First-principles data

According to DFT-PBEsol, the (11-20) surface of Ru2Ir2CuAl3 [R-3m] (8.4 Å film) has a density of states N(E) averaged over approximately E_F ± 0.2 eV of 0.913 states/eV per atom.